crystal, space group, case, theory, remark, result
3C-SiC, F-43m, "P on Si's site next to a vacancy of Si, in its lowest form at each charge", HSE, the spin is unsure; not checked against measurements, "(0/-1) charge transition level above the VBM at -1.5% hydrostatic volume change 1.923 eV; (0/-1) charge transition level above the VBM at +1.5% hydrostatic volume change 1.922 eV; thermodynamic transition level 0/-1 above the valence band edge for -2% biaxial strain on (001), in the most stable defect orientation 1.796 eV; thermodynamic transition level 0/-1 above the valence band edge for +2% biaxial strain on (001), in the most stable defect orientation 1.728 eV; Fermi level above E_V at which the stable charge state changes between 0 and -1, for the lowest-energy defect orientation at -1% strain under uniaxial stress along [110] 1.829 eV; Fermi level above E_V at which the stable charge state changes between 0 and -1, for the lowest-energy defect orientation at +1% strain under uniaxial stress along [110] 1.848 eV"
zinc-blende ZnS, F-43m, "Na on Zn's site next to interstitial H, in its lowest form at each charge", HSE, the pair may not be bound; not checked against measurements, "(0/-2) charge transition level above the VBM at -1.5% hydrostatic volume change 2.835 eV; (0/-2) charge transition level above the VBM at +1.5% hydrostatic volume change 2.834 eV; thermodynamic transition level 0/-2 above the valence band edge for -2% biaxial strain on (001), in the most stable defect orientation 2.782 eV; thermodynamic transition level 0/-2 above the valence band edge for +2% biaxial strain on (001), in the most stable defect orientation 2.744 eV; Fermi level above E_V at which the stable charge state changes between 0 and -2, for the lowest-energy defect orientation at -1% strain under uniaxial stress along [110] 2.799 eV; Fermi level above E_V at which the stable charge state changes between 0 and -2, for the lowest-energy defect orientation at +1% strain under uniaxial stress along [110] 2.814 eV"
cubic Sc2O3, Ia-3, "Mg on Sc's site next to Zr on Sc's site, in its lowest form at each charge", HSE, the pair may not be bound; not checked against measurements, "(0/-2) charge transition level above the VBM at -1.5% hydrostatic volume change 5.472 eV; (0/-2) charge transition level above the VBM at +1.5% hydrostatic volume change 5.375 eV; thermodynamic transition level 0/-2 above the valence band edge for -2% biaxial strain on (001), in the most stable defect orientation 5.431 eV; thermodynamic transition level 0/-2 above the valence band edge for +2% biaxial strain on (001), in the most stable defect orientation 5.263 eV; Fermi level above E_V at which the stable charge state changes between 0 and -2, for the lowest-energy defect orientation at -1% strain under uniaxial stress along [110] 5.416 eV; Fermi level above E_V at which the stable charge state changes between 0 and -2, for the lowest-energy defect orientation at +1% strain under uniaxial stress along [110] 5.387 eV"
CuAu-I ordered In0.5Ga0.5As, -, "iridium dopant on a gallium site (Ir_{Ga}), alloy with ordered site occupancies, energetically preferred defect structure taken separately for each charge", HSE, the spin is unsure; not checked against measurements, "(+1/0) charge transition level above the VBM at -1.5% hydrostatic volume change 0.369 eV; (+1/0) charge transition level above the VBM at +1.5% hydrostatic volume change 0.382 eV; defect level E(+1/0) − E_v, (001) biaxial strain of -2% 0.369 eV; defect level E(+1/0) − E_v, (001) biaxial strain of +2% 0.351 eV; CTL (+1/0) from the valence band edge at -1% strain, uniaxial loading along [100] of the tetragonal unit cell, most favourable orientation 0.367 eV; CTL (+1/0) from the valence band edge at +1% strain, uniaxial loading along [100] of the tetragonal unit cell, most favourable orientation 0.372 eV"